Relaxed structures from a DFT study of B on Mg's site next to F on O's site in MgO (Fm-3m)

They can include metastable forms, forms that only their symmetry keeps from distorting, and reference structures, such as a clean host or a free molecule. Many lattices were held, and may come from another functional. Learned potentials proposed many of the starting structures, and made any amorphous part.

A supercell with the defect (1 B, 1 F, 79 Mg and 79 O atoms, charge +1, net moment 1 μB), relaxed in HSE06:
160
Lattice="4.2038 8.4076 -8.4076 8.4076 8.4076 4.2038 8.4076 -8.4076 4.2038" pbc="T T T"
Mg 6.321 8.402 -6.4
O 6.285 6.307 -6.319
O 8.412 12.614 -6.299
Mg 4.19 6.237 -6.249
O 6.258 8.401 -4.255
O 8.45 2.066 -4.205
Mg 10.591 2.126 -4.197
Mg 4.202 4.186 -4.19
O 6.308 4.201 -4.212
Mg 8.418 4.203 -4.209
O 10.493 4.232 -4.207
O 4.197 6.316 -4.211
Mg 6.309 6.308 -4.217
O 8.397 6.31 -4.215
Mg 10.504 6.316 -4.208
Mg 8.399 8.408 -4.23
O 10.513 8.41 -4.205
O 8.396 10.505 -4.217
Mg 10.499 10.494 -4.209
O 12.615 10.498 -4.199
Mg 12.606 12.537 -4.188
O 10.517 12.603 -4.202
O 12.504 14.932 -4.135
O 12.51 -0.103 -2.393
Mg 12.604 2.123 -2.193
Mg 6.307 0 -2.103
O 8.412 -0.006 -2.116
O 2.08 2.078 -2.1
Mg 4.212 2.104 -2.09
O 6.322 2.106 -2.11
Mg 8.415 2.111 -2.11
O 10.515 2.085 -2.111
O 14.689 2.081 -2.118
O 4.207 4.205 -2.107
Mg 6.309 4.205 -2.106
O 8.41 4.205 -2.107
Mg 10.513 4.218 -2.107
O 12.604 4.233 -2.086
Mg 14.704 4.201 -2.119
O 6.304 6.311 -2.112
Mg 8.406 6.298 -2.123
O 10.501 6.317 -2.101
Mg 12.608 6.314 -2.095
O 14.716 6.313 -2.096
O 8.394 8.409 -2.139
Mg 10.518 8.408 -2.116
O 12.612 8.409 -2.096
Mg 14.708 8.407 -2.1
O 16.843 8.401 -2.066
Mg 8.397 10.514 -2.121
O 10.503 10.503 -2.104
Mg 12.609 10.496 -2.091
O 14.72 10.508 -2.099
Mg 16.826 10.51 -2.09
Mg 10.492 12.588 -2.086
O 12.605 12.605 -2.112
Mg 14.723 12.611 -2.106
Mg 10.446 -0.013 -2.046
Mg 8.414 8.415 -0.124
Mg 6.312 -2.111 0.001
O 8.407 -2.098 -0.003
Mg 10.495 -2.119 0.013
O 2.297 0 -0.016
Mg 4.266 0.011 0.001
O 6.327 0.003 -0.005
Mg 8.4 0.001 0.01
O 10.524 -0.004 -0.006
Mg 2.043 2.044 -0.006
O 4.234 2.123 -0.005
Mg 6.316 2.112 -0.004
O 8.419 2.107 0
Mg 10.515 2.111 -0.005
O 12.599 2.065 -0.042
Mg 14.694 2.089 -0.031
Mg 4.199 4.196 0
O 6.319 4.216 0.004
Mg 8.412 4.207 -0.008
O 10.502 4.211 0.008
Mg 12.604 4.202 -0.012
O 14.703 4.194 -0.007
Mg 16.79 4.18 -0.006
Mg 18.842 6.226 0.016
Mg 6.307 6.305 -0.01
O 8.404 6.319 0.003
Mg 10.506 6.318 0.001
O 12.601 6.309 0.012
Mg 14.698 6.294 -0.001
O 16.812 6.309 0.001
O 10.497 8.407 0.009
Mg 12.61 8.409 0.003
O 14.711 8.407 -0.004
Mg 16.749 8.399 0.012
Mg 10.5 10.499 0.01
O 12.609 10.509 0.003
Mg 14.712 10.512 0.001
O 10.511 12.601 0.007
Mg 12.601 -0.006 0.063
O 19.138 8.299 0.069
B 20.61 7.997 0.364
F 8.4 8.401 1.877
Mg 6.31 -4.19 2.107
O 8.408 -4.17 2.08
Mg 10.511 -4.201 2.116
Mg 4.213 -2.099 2.095
O 6.31 -2.097 2.099
Mg 8.409 -2.094 2.098
O 10.517 -2.093 2.101
Mg 12.611 -2.11 2.111
O 4.229 -0.001 2.11
Mg 6.314 0.001 2.105
O 8.418 0.004 2.1
Mg 10.506 0 2.113
O 12.61 0.001 2.111
Mg 14.702 -0.001 2.085
Mg 4.2 2.096 2.081
O 6.318 2.106 2.102
Mg 8.412 2.095 2.1
O 10.512 2.106 2.106
Mg 12.609 2.106 2.104
O 14.702 2.091 2.09
Mg 6.3 4.191 2.095
O 8.404 4.227 2.138
Mg 10.51 4.211 2.112
O 12.601 4.2 2.098
Mg 14.705 4.193 2.099
O 16.807 4.192 2.096
O 6.332 6.328 2.119
Mg 8.4 6.274 2.097
O 10.461 6.336 2.124
Mg 12.623 6.305 2.107
O 14.718 6.297 2.098
Mg 16.799 6.286 2.115
O 18.895 6.278 2.119
O 12.646 8.407 2.082
Mg 10.583 8.415 2.164
O 8.408 -6.109 4.189
O 10.531 -4.177 4.202
Mg 8.418 -4.14 4.205
O 8.411 -2.081 4.205
Mg 10.518 -2.097 4.206
O 12.625 -2.092 4.212
Mg 8.411 -0.002 4.206
O 10.522 0.003 4.213
Mg 12.616 0.001 4.205
O 14.724 -0.002 4.208
Mg 10.517 2.098 4.21
O 12.615 2.101 4.215
Mg 14.722 2.099 4.205
O 16.811 2.089 4.209
O 10.476 4.238 4.206
Mg 12.614 4.208 4.207
O 14.716 4.188 4.207
Mg 16.812 4.197 4.206
O 12.638 6.284 4.2
Mg 10.532 6.385 4.211
Mg 12.6 -2.111 6.3
Mg 14.686 -0.009 6.302
O 14.746 2.054 6.328
O 12.617 4.195 6.305
Mg 16.823 2.175 6.367
